First-principles data

compound; space group; case; method; remark; result
Ni₂Sn; Pmmn; -; PET-OMat-S (machine-learned potential); without LO-TO splitting; ω_max(Γ) 261 cm-1
CaBi₂O₆; P3̄1m; -0.5% isotropic strain within the (0001) plane; r2SCAN meta-GGA; without LO-TO splitting; ω_max(Γ) 582 cm-1
SrCaHgP2; Cmc21; -; GGA-PBEsol; -; formation energy -0.92 eV per atom
ScGaAl; P4/nmm; -; MACE-MPA-0 (machine-learned potential); -; formation energy -0.49 eV per atom